Calculations on gaseous LuI2⁺ (singlet, cation of: lutetium diiodide) with ωB97X-D3(BJ) yield a Hirshfeld charge q(Lu) of 1.06 e and a Hirshfeld (stockholder) charge of each I atom of -0.03 e.
Calculations on gaseous LuCl2⁺ (singlet, cation of: lutetium dichloride) with ωB97X-D3(BJ) yield a Hirshfeld charge q(Lu) of 1.29 e and a Hirshfeld (stockholder) charge of each Cl atom of -0.15 e.
Calculations on gaseous LuBr2 (name: lutetium dibromide) with ωB97X-D3(BJ) yield a Hirshfeld charge q(Lu) of 0.55 e, a Hirshfeld (stockholder) charge of each Br atom of -0.27 e, an integrated spin density on the Lu atom (Hirshfeld partitioning) of 0.93 and a spin population (Hirshfeld) of each bromine atom of 0.04.
Calculations on gaseous LuS (name: lutetium monosulfide) with ωB97X-D3(BJ) yield a Hirshfeld charge q(Lu) of 0.57 e, a Hirshfeld charge q(S) of -0.57 e, an integrated spin density on the Lu atom (Hirshfeld partitioning) of 0.91 and an integrated spin density on the S atom (Hirshfeld partitioning) of 0.09.